In2GaAlN4 [Aem2]
functional: LDA
remark: doubtful: it includes the strain energy of another functional's geometry
configurational energy (I-4 ordering taken as zero): 9.111 meV atom⁻¹